DFT results

- Ge2Nb4GaSiSb4 (I-42m): optB88-vdW D(E) averaged from about 0.4 eV below to about 0.4 eV above E_F 0.276 states/eV per atom
- CrCo2Ni2 (C2/m): mBEEF D(E) averaged from about 0.4 eV below to about 0.4 eV above E_F 1.105 states/eV per atom, DOS spin polarization near E_F -10.09 %, largest local magnetic moment (spin contribution) 2.584 μ_B
- Ti4SnGeAs2Te4 (I-42m): r²SCAN+rVV10 D(E) averaged from about 0.4 eV below to about 0.4 eV above E_F 0.500 states/eV per atom
- paramontroseite vanadium dioxide, (001) plane strained biaxially by -1%: DFT-PBEsol D(E) averaged from about 0.4 eV below to about 0.4 eV above E_F 0.495 states/eV per atom, DOS spin polarization near E_F 83.52 %, largest local magnetic moment (spin contribution) 0.833 μ_B, strain energy E_s 1.360 meV/atom, average in-plane stress (σ_xx + σ_yy)/2 (tensile > 0) -2.252 GPa